Ca3Pd4In4 (Immm) was studied in r2SCAN meta-GGA (remark: metallic, and in good metals electrons carry most of the heat), where its bulk over shear modulus equals 3.76, its longitudinal sound speed equals 3.87 km/s, its transverse sound speed equals 1.72 km/s, its mean sound speed equals 1.94 km/s, its Debye temperature equals 205 K and its minimum lattice thermal conductivity equals 0.51 W/(m K).